DFT results

Compound & Space group & Functional & Result \\
\hline
HfZr4Au & P4/mmm & SOGGA & electronic density of states near the Fermi level (within about 0.4 eV) 1.065 states/eV per atom \\
TaCoNi2 & Fmmm & DFT-PBEsol & electronic density of states near the Fermi level (within about 0.4 eV) 1.091 states/eV per atom \\
Zr2FeAl3 & R-3m & DFT-HSE06 & electronic density of states near the Fermi level (within about 0.4 eV) 0.556 states/eV per atom; spin polarization near the Fermi level 2.09 %; largest on-site spin moment 3.217 μB \\
CoPtAl2 & P21 & TM & electronic density of states near the Fermi level (within about 0.4 eV) 0.384 states/eV per atom; spin polarization near the Fermi level -25.80 %; largest on-site spin moment 1.027 μB \\